Computed values

orthorhombic SrCa2Ag (space group Pnma)
functional: r²SCAN
Sr magnetic moment: 0.05 μ_B
Ca magnetic moment: 0.03 μ_B

orthorhombic K2CuCl2F2 (space group Cmce)
functional: r²SCAN+U
Cu magnetic moment: 0.71 μ_B
Cl magnetic moment: 0.06 μ_B
F magnetic moment: 0.06 μ_B

orthorhombic Pa3NpN7 (space group Cmcm)
functional: r²SCAN
Np magnetic moment: 1.07 μ_B

cubic HfMnCu4 (space group F-43m)
functional: r²SCAN
Hf magnetic moment: -0.11 μ_B
Mn magnetic moment: 4.07 μ_B
Cu magnetic moment: 0.03 μ_B

Heusler Pd2MnAl (space group Fm-3m)
functional: r²SCAN
Pd magnetic moment: 0.15 μ_B
Mn magnetic moment: 4.07 μ_B
Al magnetic moment: -0.04 μ_B
measured: Pd2MnAl (phase not stated): ordered moment = 4.4 μB (for Mn, disordered, neutron diffraction)

tetragonal ScFe4Sn6 (space group I-42m)
functional: r²SCAN
Sc magnetic moment: -0.05 μ_B
Fe magnetic moment: 2.48 μ_B

orthorhombic LiNpZrSe4 (space group Imma)
functional: r²SCAN+rVV10
Np magnetic moment: 3.63 μ_B
Zr magnetic moment: 0.08 μ_B

Nb2FeB2 (space group Cmmm)
functional: r²SCAN
Nb magnetic moment: -0.08 μ_B
Fe magnetic moment: 2.44 μ_B

Tl3CuBr9 (space group Cc)
functional: r²SCAN+U+rVV10
Cu magnetic moment: 0.46 μ_B

CeUZn2Sb2O2 (space group P4mm)
functional: r²SCAN
Ce magnetic moment: 0.99 μ_B
U magnetic moment: 2.22 μ_B
O magnetic moment: -0.03 μ_B

orthorhombic LaNiO3 (space group Imma)
functional: r²SCAN+U
Ni magnetic moment: 1.19 μ_B

MnAu8In2 (space group Immm)
functional: r²SCAN
Mn magnetic moment: 4.34 μ_B

orthorhombic Ti4Mn3Ir (space group Pmmm)
functional: r²SCAN
Ir magnetic moment: 0.09 μ_B

orthorhombic Sc2Mn3Co (space group Cmcm)
functional: r²SCAN
Sc magnetic moment: -0.33 μ_B
Co magnetic moment: 0.85 μ_B

monoclinic CuCoMnTe3 (space group P2_1/m)
functional: r²SCAN+rVV10
Co magnetic moment: -1.88 μ_B
Mn magnetic moment: 3.90 μ_B

tetragonal LuTiGe (space group P4/nmm)
functional: r²SCAN
Lu magnetic moment: -0.12 μ_B
Ti magnetic moment: 0.69 μ_B

KEuAsO4 (space group P21/m)
functional: r²SCAN
Eu magnetic moment: 6.73 μ_B

AgMnF4 (space group P21/c)
functional: r²SCAN+U
Mn magnetic moment: 3.32 μ_B

C4H16Cl2CuN4O8 (space group P-1)
functional: r²SCAN+U+rVV10
Cu magnetic moment: 0.65 μ_B

monoclinic Ni2CoTe3 (space group P2_1/m)
functional: r²SCAN+rVV10
Co magnetic moment: 1.65 μ_B

rhombohedral Na3Ce3CrO8 (space group R-3m)
functional: r²SCAN+U
Ce magnetic moment: 0.64 μ_B
Cr magnetic moment: 2.53 μ_B

monoclinic AgZnNiF6 (space group C2/c)
functional: r²SCAN+U
Ag magnetic moment: -0.56 μ_B
Ni magnetic moment: 1.69 μ_B

Mn2Ni9Bi (space group P4/mmm)
functional: r²SCAN
Mn magnetic moment: 3.58 μ_B

FePd5Al2 (space group Pbam)
functional: r²SCAN
Fe magnetic moment: 3.33 μ_B

monoclinic RbCuPuCl5 (space group C2/c)
functional: r²SCAN+rVV10
Cu magnetic moment: -0.04 μ_B
Pu magnetic moment: 4.74 μ_B

cubic GaTa4Te4S4 (space group F-43m)
functional: r²SCAN+rVV10
Ta magnetic moment: 0.13 μ_B

Co3Ni3Pt (space group P63/m)
functional: r²SCAN
Co magnetic moment: 2.07 μ_B
Ni magnetic moment: 0.82 μ_B
Pt magnetic moment: 0.41 μ_B

monoclinic C12H14CoF2N2O8 (space group C2/m)
functional: r²SCAN+rVV10
N magnetic moment: 0.03 μ_B
Co magnetic moment: 2.61 μ_B

tetragonal Hf2Co6B (space group P4/mmm)
functional: r²SCAN
Hf magnetic moment: -0.19 μ_B
B magnetic moment: -0.05 μ_B

rhombohedral Mn2CrVSe6 (space group R3)
functional: r²SCAN
Cr magnetic moment: 3.04 μ_B
V magnetic moment: 2.00 μ_B

monoclinic Ca2NpMoO6 (space group P2_1/c)
functional: r²SCAN+U
Np magnetic moment: 2.00 μ_B
Mo magnetic moment: 1.67 μ_B

CsInNpF6 (space group P312)
functional: r²SCAN+U
Np magnetic moment: 2.58 μ_B